With HSE06 on r2SCAN geometries, we obtain for an O atom (bonded to 2 Ga and 1 Zn; 3.92 Å from the defect) at interstitial H (charge -1; as a hydroxyl; nearest metals Zn at 2.4 Å, Ga at 2.5 Å, Ga at 2.7 Å, Zn at 2.9 Å and Zn at 2.9 Å) in amorphous InGaZnO<sub>4</sub> (a-InGaZnO<sub>4</sub>) (remark: such values missed their lab check; a learned potential made the glass; it may ionize in a larger cell; metals trap two of the electrons, and in HSE06 such forms are almost never as stable as charge +1) an oxygen-17 quadrupolar coupling C_Q of 4.66 MHz.